Simulation summary

Ba1 La1 Si2 Zn2 (#164), Mg-on-Zn substitution (Mg_Zn), substituted fraction x = 1/8 by PBEsol => substitutional energy 0.67 eV
AlB2-type ScB2 (#191), W-on-Sc substitution (W_Sc), substituted fraction x = 1/8 by r2SCAN => substitutional energy 0.42 eV
V4AlC2 (Cmcm), B substituting for C, 1 in 12 by PBEsol => substitutional energy 0.63 eV
Br1 In1 O4 Sb2 (#123), Cl-on-Br substitution (Cl_Br), substituted fraction x = 1/4 by SOGGA (remark: doubtful: it includes the strain energy of another functional's geometry) => substitutional energy -0.19 eV
Cd2Hg4ZnTe7 (Cm), I substituting for Te (site 4 of 7), 1 in 21 by PBEsol (remark: doubtful) => substitutional energy 0.26 eV
Nb3 Rh1 (#223), Li-on-Rh substitution (Li_Rh), substituted fraction x = 1/8 by PBEsol => substitutional energy 2.61 eV
Al1 Ba1 (#166), Ga-on-Al substitution (Ga_Al), substituted fraction x = 1/14 by LDA (remark: doubtful: it includes the strain energy of another functional's geometry) => substitutional energy -0.47 eV
YSc6N7 (Immm), As substituting for N (site 4 of 4), 1 in 14 by HSE06 => substitutional energy 3.97 eV
fcc Cu, Cd on a lattice site (Cd_Cu), substituted fraction x = 1/27 by r2SCAN (remark: doubtful) => substitutional energy 0.49 eV
La2FeSnO6 (R-3), Y substituting for La, 1 in 6 by r2SCAN (remark: not the ground state) => substitutional energy 0.25 eV
Au2 Nb1 (#191), Sb-on-Au substitution (Sb_Au), substituted fraction x = 1/18 by r2SCAN+rVV10 (remark: doubtful: it includes the strain energy of another functional's geometry) => substitutional energy 1.59 eV
Ba2 Cl2 O2 Zn1 (#12), Cd-on-Zn substitution (Cd_Zn), substituted fraction x = 1/6 by HSE06 => substitutional energy 0.83 eV
In2 Zn1 (#225), Hg-on-In substitution (Hg_In), substituted fraction x = 1/16 by r2SCAN => substitutional energy 0.12 eV
Au1 Bi2 Pd3 Sb6 (#148), Sn-on-Bi substitution (Sn_Bi), substituted fraction x = 1/8 by PET-OMat-S (machine-learned potential) => substitutional energy -0.17 eV
Cd2 Hg1 Se3 (#119), Cl-on-Se substitution (Cl_Se) (next to 4 Cd), substituted fraction x = 1/15 by SevenNet-l3i5 (machine-learned potential) => substitutional energy -0.52 eV
In4N2PSb (Amm2), Sn substituting for Sb, 1 in 4 by r2SCAN => substitutional energy 0.01 eV
ordered Sr0.5Ca0.5I2 (#10), Br-on-I substitution (Br_I) (next to 1 Ca and 2 Sr), substituted fraction x = 1/16 by LDA => substitutional energy -0.47 eV
Ga4 Mn1 Ti1 (#123), Hf-on-Ti substitution (Hf_Ti), substituted fraction x = 1/4 by r2SCAN => substitutional energy 0.65 eV
Ba2LaRuO6 (P-1), P substituting for Ru, 1 in 4 by r2SCAN (remark: not the ground state) => substitutional energy -2.68 eV
Zn2Si3O8 (C2/m), S substituting for O (site 1 of 4), 1 in 24 by SevenNet-0 (machine-learned potential) => substitutional energy 3.23 eV
Ga4AlN3P2 (C2), In substituting for Ga (4-fold site), 1 in 12 by r2SCAN+D3(BJ) => substitutional energy 1.00 eV
Ba3 Mn2 O9 W1 (#164), Pt-on-Mn substitution (Pt_Mn), substituted fraction x = 1/4 by PBEsol => substitutional energy 3.87 eV
N3 Ta1 Zr1 (#62), Hf-on-Ta substitution (Hf_Ta), substituted fraction x = 1/8 by HSE06 => substitutional energy 0.50 eV
Cl2 P1 Rh1, Te-on-P substitution (Te_P) in a sheet, substituted fraction x = 1/9 by PBEsol (remark: doubtful: the cell isn't fully relaxed) => substitutional energy 1.75 eV